Simulation summary

B3LYP-D4/C-PCM with 12 explicit outer waters run on aqueous [Pb(C2H5O7P2)(H2O)3]⁻, roughly square pyramidal, singlet, ligand bound by 2 phosphoryl O, protonated at alcohol O and phosphoryl O; ligand, in any protonation state: 1-hydroxyethane-1,1-diphosphonate finished: mean bond length from Pb to the ligand's phosphoryl O = 2.412 Å, mean bond length from Pb to water = 2.687 Å, number of hydrogen bonds donated to the outer waters = 5, number of hydrogen bonds accepted from the outer waters = 9